ZnO, Ga substitutional on Zn next to a N substitutional on O, charge 0, atom: N with 1 Ga at 1.84 Å and 3 Zn at 1.94 to 1.95 Å, part of the defect | r2SCAN | Bader charge of N (ground state): -1.52 e
β-Si3N4(0001) with 6.0 NH2 and 6.0 NH per nm², surface N atom (bonded to 2 H, and to C of the adsorbate; 1.8 Å above the adsorbate-free surface's top heavy atom) beside reacted HCHO (turned into CH4NO (with NH2 from the slab, on Si)), coverage 0.67 per nm² | r²SCAN on r²SCAN+rVV10 geometries (remark: other products may be lower) | Bader charge of N (ground state): -1.20 e | Bader charge of N (with the core hole, counting its charge): -1.22 e
gaseous 1,2,4-triazole, N atom (bonded to 2 C), single molecule in vacuum | r²SCAN on r²SCAN+rVV10 geometries | Bader charge of N (ground state): -1.25 e | Bader charge of N (with the core hole, counting its charge): -1.10 e
Ir(111), with a quarter layer of O in fcc hollows (2×2), N atom (in C5H4N; bonded to 2 C, and to Ir of the surface) of reacted pyridine (split into C5H4N (on Ir and O) and H (on Ir)), coverage 0.98 per nm² | r²SCAN on r²SCAN+rVV10 geometries (remark: other products may be lower) | Bader charge of N (ground state): -1.25 e | Bader charge of N (with the core hole, counting its charge): -1.18 e | adsorbate's gain of Bader electrons with the core hole (which overstates the charge transfer): 0.65
clean (-111) face of HfO$_2$ in the monoclinic phase, N atom (in C4H10N; bonded to H and C, and to Hf of the surface) of reacted SiH2(NHtBu)2 (split into C4H12NSi (on Hf and O) and C4H10N (on Hf)), at a coverage of 0.76/nm² | r²SCAN on r²SCAN+rVV10 geometries (remark: other products may be lower) | Bader charge of N (ground state): -1.32 e | Bader charge of N (with the core hole, counting its charge): -1.24 e | adsorbate's gain of Bader electrons with the core hole (which overstates the charge transfer): 0.28
TiN(111), with a full layer of O in the places of the next N, and H on one O in three, N atom (in C8H27MoN4; bonded to 2 C and Mo) of reacted Mo(NMe2)4 (turned into C8H27MoN4 (with H3 from the slab, on O)), coverage 1.08 per nm² | r²SCAN on r²SCAN+rVV10 geometries (remark: an idealized termination; other products may be lower) | Bader charge of N (ground state): -1.15 e
bare GaN(10-10), N atom (bonded to 2 H and C, and to Ga of the surface; donating an H bond to N) of intact adsorbed aniline, coverage 1.01 per nm² | r²SCAN on r²SCAN+rVV10 geometries | Bader charge of N (ground state): -1.30 e | Bader charge of N (with the core hole, counting its charge): -1.32 e | adsorbate's gain of Bader electrons with the core hole (which overstates the charge transfer): 0.25
(0001)-oriented 4H-SiC with a single OH attached to every outermost silicon atom, N atom (in C8H26N4Zr; bonded to 2 C and Zr; one of 2 alike) of reacted Zr(NMe2)4 (turned into C8H26N4Zr (with H2 from the slab, on O)), at a coverage of 1.02/nm² | r²SCAN on r²SCAN+rVV10 geometries (remark: an idealized termination; other products may be lower) | Bader charge of N (ground state): -1.27 e | Bader charge of N (with the core hole, counting its charge): -1.20 e | adsorbate's gain of Bader electrons with the core hole (which overstates the charge transfer): 0.16 | range of the initial-state N 1s shifts over the like atoms (highest less lowest): 0.13 eV